{"formula": "BaAgPb", "sg": "P6̄m2", "xc": "r²SCAN", "magnetic moment [μB/atom]": 0.00}
{"formula": "LaRh₂Cu₃", "sg": "P6/mmm", "xc": "r²SCAN", "shear modulus [GPa]": 37, "Young's modulus [GPa]": 102}
{"formula": "LiMnP₂O₇", "sg": "P2₁", "xc": "r2SCAN+U", "calculated least direct gap [eV]": 1.56}
{"formula": "Ba₂AgSb", "sg": "Fm3̄m", "xc": "HSEsol", "volume [Å³/atom]": 34.8}